Simulation summary

- CuSbP2 in I-42d: r2SCAN+rVV10 net moment 0.00 μB/atom
- scandium hafnium carbide ScHf3C4 in I4/m: r2SCAN meta-GGA volume 12.5 Å³/atom